Computed values

fergusonite yttrium niobate, substitutional Cu on the Nb site, sublattice concentration 1/4 by r2SCAN meta-GGA → substitution energy 12.57 eV
Cs2HfBrI5 (I4mm), neutral native Hf interstitial, relative to the pure elements, supercell of 36 atoms by AM05 (remark: doubtful: it includes the strain energy of another functional's geometry) → defect formation energy 3.85 eV
HfAuCuIn, slab model of the (110) surface, t ≈ 9 Å, outermost Cu atoms replaced with Ag by DFT (PBEsol) → work function 4.67 eV
Bi3SbTe2(010) slab (C2/c), 7.0 Å thick layer by DFT (PBEsol) → calculated band gap 0.00 eV